Simulation summary

## GaNiPdZr [F-43m, No. 216]
DFT-r2SCAN results
zirconium 4d occupation number per atom: 3.0
centre of gravity of the occupied Zr 4d states with respect to the Fermi energy: -2.94 eV
nickel 3d occupation number per atom: 8.9
centre of gravity of the occupied Ni 3d states with respect to the Fermi energy: -1.90 eV
palladium 4d occupation number per atom: 9.2
centre of gravity of the occupied Pd 4d states with respect to the Fermi energy: -4.00 eV

## Cu3Mg2Pd4 [C2/m, No. 12]
DFT-r2SCAN results
remark: metallic, and in good metals electrons carry most of the heat
K/μ: 3.03
P-wave velocity VP: 4.73 km s⁻¹
vt: 2.27 km s⁻¹
average sound velocity: 2.55 km s⁻¹
θD: 314 K
κL,min: 0.88 W/mK

## CdPdCl4 [P21/c]
r²SCAN+rVV10 results
effective mass of electrons in the [10−1] direction: 1.2 mₑ
electron effective mass at 21° from the normal to the bc plane: 1.4 mₑ
me* along b: 4.9 mₑ

## BaAg3Ga [Fmm2]
DFT-r2SCAN results
unscreened Drude plasma frequency ħω_p: 3.49 eV
smallest principal value of unscreened ħω_p: 3.23 eV
first (lowest) plasmon energy: 7.95 eV
LSPR quality factor −ε′/ε″ (λ = 633 nm): 0.63
αs (opaque sample): 36 %
visible light transmission (VLT) through a 10 nm film: 30 %

## CdFe2I6Cl2 [P-3]
r²SCAN+U+rVV10 results
ΔE to next VB (same spin): 0.00 eV

## CeCl5S2 [P1, No. 1]
r²SCAN+rVV10 results
conduction-band mass along the layers: 2.7 mₑ
electron DOS mass mde: 4.1 mₑ
effective density of states in the conduction band at 300 K: 2.1e+20 per cm³
energy offset of the next same-spin conduction band: 0.22 eV
spin splitting between the conduction band edges: 0.00 eV
mh* (DOS): 21 mₑ

## AsCl6CsMg [P312, No. 149]
r²SCAN+rVV10 results
hull distance: 75 meV atom⁻¹
cohesive energy per atom: 3.14 eV atom⁻¹
ρ: 2.63 g/cm³

## InLa4Ni [C2/c, No. 15]
DFT-r2SCAN results
maximum ρλ over the transport axes: 33.5 ×10⁻¹⁶ Ω m²

## Ba2CoCu2LaO7 [Pmmm, No. 47]
r²SCAN+U results
net magnetic moment μ: 0.00 μB per atom

## In2Sr2Zn [C2/m, No. 12]
DFT-r2SCAN results
zinc 3d occupation number per atom: 10
centre of gravity of the occupied Zn 3d states with respect to the Fermi energy: -7.18 eV
indium 5s occupation number per atom: 1.6
centre of gravity of the occupied In 5s states with respect to the Fermi energy: -5.23 eV
indium 5p occupation number per atom: 3.0
centre of gravity of the occupied In 5p states with respect to the Fermi energy: -1.44 eV

## RbK2PuO5 [Immm]
DFT-r2SCAN results
net magnetic moment μ: 0.00 μB per atom

## Hf2Si [I4/mcm]
DFT-r2SCAN results
real part of the relative permittivity at 633 nm: 5.0
dielectric loss factor ε″ at 633 nm wavelength: 17

## C9H13FN6O3 [P-1]
r²SCAN+rVV10 results
elastic constant C11: 29.9 GPa
elastic constant C12: 17.6 GPa
elastic constant C13: 9.4 GPa
elastic constant C22: 22.9 GPa
elastic constant C23: 18.1 GPa
elastic constant C33: 47.9 GPa

## GdNi4P2 [P42/mnm, No. 136]
DFT-r2SCAN results
ħω_p: 2.63 eV
root-mean-square Fermi velocity: 2.16 ×10⁵ m/s
ρ0 × λ: 16.9 ×10⁻¹⁶ Ω m²
lowest plasma frequency ωp: 2.41 eV
maximum Drude plasma frequency: 3.04 eV
figure of merit ρλ along the optimal transport axis: 13.6 ×10⁻¹⁶ Ω m²

## AsFeO4 [I-4, No. 82]
r²SCAN+U results
mh (∥ ab): 16 mₑ

## La2PdRu [Amm2, No. 38]
DFT-r2SCAN results
lanthanum 5d occupation number per atom: 2.1
centre of gravity of the occupied La 5d states with respect to the Fermi energy: -2.13 eV
lanthanum 4f occupation number per atom: 0.2
centre of gravity of the occupied La 4f states with respect to the Fermi energy: -1.82 eV
ruthenium 4d occupation number per atom: 7.4
centre of gravity of the occupied Ru 4d states with respect to the Fermi energy: -1.82 eV